Computed values

We ran DD-RSH-CAM on CaSi2B2O8 [P-1, #2] and found that its computed energy by which the lowest direct gap exceeds the band gap with the DD-RSH-CAM functional is 0.39 eV.
When Mg3Ba5Na2H18 [R-3, #148] is calculated with DD-RSH-CAM with spin-orbit coupling, the computed energy by which the lowest direct gap exceeds the band gap with the DD-RSH-CAM functional is 0.05 eV.
When CsTlBr4 (cesium tetrabromothallate) [P2_1/c, #14] is calculated with DD-RSH-CAM with spin-orbit coupling, the computed energy by which the lowest direct gap exceeds the band gap with the DD-RSH-CAM functional is 0.00 eV.
We ran DD-RSH-CAM with spin-orbit coupling on scheelite-type rubidium perrhenate and found that its computed energy by which the lowest direct gap exceeds the band gap with the DD-RSH-CAM functional is 0.00 eV.
We ran DD-RSH-CAM with spin-orbit coupling on B2AsP [P-4m2, #115] and found that its computed energy by which the lowest direct gap exceeds the band gap with the DD-RSH-CAM functional is 0.09 eV.
We ran DD-RSH-CAM with spin-orbit coupling on orthorhombic bismuth metasilicate [Cmc2_1, #36] and found that its computed energy by which the lowest direct gap exceeds the band gap with the DD-RSH-CAM functional is 0.00 eV.
When HfNa2GeO5 [P4/nmm, #129] is calculated with DD-RSH-CAM with spin-orbit coupling, the computed energy by which the lowest direct gap exceeds the band gap with the DD-RSH-CAM functional is 0.03 eV.
When Ac4O5S [P-3m1, #164] is calculated with DD-RSH-CAM with spin-orbit coupling, the computed energy by which the lowest direct gap exceeds the band gap with the DD-RSH-CAM functional is 0.00 eV.
We ran DD-RSH-CAM with spin-orbit coupling on CuSr2LiAs2 [Pmmn, #59] and found that its computed energy by which the lowest direct gap exceeds the band gap with the DD-RSH-CAM functional is 0.00 eV.
When corundum-type gallia is calculated with DD-RSH-CAM with spin-orbit coupling, the computed energy by which the lowest direct gap exceeds the band gap with the DD-RSH-CAM functional is 0.21 eV.
When palmierite-type strontium orthovanadate is calculated with DD-RSH-CAM with spin-orbit coupling, the computed energy by which the lowest direct gap exceeds the band gap with the DD-RSH-CAM functional is 0.23 eV.
We ran DD-RSH-CAM with spin-orbit coupling on HfLuBa2HO5 [Pmc2_1, #26] and found that its computed energy by which the lowest direct gap exceeds the band gap with the DD-RSH-CAM functional is 0.20 eV.
When MoLi9N5 [I-4, #82] is calculated with DD-RSH-CAM with spin-orbit coupling, the computed energy by which the lowest direct gap exceeds the band gap with the DD-RSH-CAM functional is 0.20 eV.
We ran DD-RSH-CAM with spin-orbit coupling on Mg5Ba5Li4K6H30 [R3m, #160] and found that its computed energy by which the lowest direct gap exceeds the band gap with the DD-RSH-CAM functional is 0.35 eV.
When Li3VO4 (trilithium vanadate) [I-42m, #121] is calculated with DD-RSH-CAM, the computed energy by which the lowest direct gap exceeds the band gap with the DD-RSH-CAM functional is 0.05 eV.
We ran DD-RSH-CAM with spin-orbit coupling on SiAsH [P3m1, #156] and found that its computed energy by which the lowest direct gap exceeds the band gap with the DD-RSH-CAM functional is 1.02 eV.